Simulation summary

PET-OMat-S (machine-learned potential) run on orthorhombic VRe3 (Cmmm) finished: lowest optical phonon at the zone centre (negative if imaginary) = -74.21 cm⁻¹
r2SCAN+D3(BJ) run on Sc2InN3 (P-3m1), +2% biaxial strain in the (0001) plane finished: lowest optical phonon at the zone centre (negative if imaginary) = 121.0 cm⁻¹, mean electronic relative permittivity = 8.464
PBE+D3(BJ) run on trigonal Hf4S7Se (P3m1), -2.25% biaxial strain in the (0001) plane, other dimensions held finished: lowest optical phonon at the zone centre (negative if imaginary) = 61.21 cm⁻¹
r²SCAN run on cubic NbMnCoAl (F-43m), -1.5% biaxial strain in the (001) plane, other dimensions held finished: lowest optical phonon at the zone centre (negative if imaginary) = 244.5 cm⁻¹